Computed values

Crystal	Space group	Case	Method	Result
Li2GeO3	C2/m	neutral O vacancy	r2SCANh	change of the net moment by a vacancy 0.00 μB
Mn6Pd7Ge5	Imm2	(231) surface	DFT-r2SCAN	surface energy 1.2 J/m2